With r²SCAN molecular dynamics, we obtain for the recoil ejection of NH3 from the surface of initially bare β-Si3N4(10-10), then modified (added HF: 6.8 per nm²) (kick along the outward normal to the group NH3 as a whole, which has no covalent bonds to the surface and whose N lies 0.69 Å below the highest atom, 1.32 nm² cell at 0 K, one trajectory after a recoil of 0.4899 eV) (remark: may be off, as the trajectory didn't conserve energy well) a highest force resisting detachment of NH$_{3}$ from the surface of 0.25 eV/Å, a NH$_{3}$ displacement along the outward normal at peak force of 0.64 Å, a polar ejection angle θ of NH$_{3}$ at the moment of escape of 1 deg, an E$_{∥}$ of NH$_{3}$ as it clears the surface of 0.00 eV, a KE_rot + KE_vib of NH$_{3}$ as it clears the surface of 0.00 eV and a slab KE as the NH$_{3}$ fragment clears the surface of 0.00 eV. Calculations on the recoil ejection of NH3 from the surface of GaN(0001) with NH$_{2}$ on three in four of the top Ga atoms and NH$_{3}$ on the rest (individual trajectory after a 2.521 eV surface-normal kick toward the vacuum on NH$_{3}$ as a whole, linked to the slab by 1 N–Ga bond, its N located 0.55 Å below the uppermost atom, 1.05 nm² cell at 0 K) with r²SCAN molecular dynamics (remark: may be off, as the trajectory didn't conserve energy well) yield a highest force resisting detachment of NH$_{3}$ from the surface of 1.90 eV/Å, a NH$_{3}$ displacement along the outward normal at peak force of 0.45 Å, a polar ejection angle θ of NH$_{3}$ at the moment of escape of 5 deg, an E$_{∥}$ of NH$_{3}$ as it clears the surface of 0.00 eV, a KE_rot + KE_vib of NH$_{3}$ as it clears the surface of 0.03 eV and a slab KE as the NH$_{3}$ fragment clears the surface of 0.26 eV.